{"formula": "GdGaO3", "sg": "Pnma", "xc": "a search for hops corrected in HSE06 (with a learned potential, which alone relaxed some or all structures)", "remark": "here with no correction for the supercell's size", "V_O hopping barrier E_mig for the easiest percolating pathway at the HSE06 level [eV]": 0.48}
{"formula": "Fe3Co4Al", "sg": "R-3m", "xc": "r2SCAN", "root-mean-square band velocity at EF [10⁵ m/s]": 9.87, "plasma frequency ωp along a [eV]": 5.93, "plasma frequency along the b axis [eV]": 5.93, "unscreened plasma frequency along c [eV]": 5.64}
{"formula": "NiZnAs", "sg": "F-43m", "xc": "r²SCAN+rVV10", "B0 [GPa]": 120}
{"formula": "K3SbO4", "sg": "P2/c", "xc": "HSE06", "theoretical Eg (direct) [eV]": 3.97, "theoretical band gap with SOC [eV]": 3.83}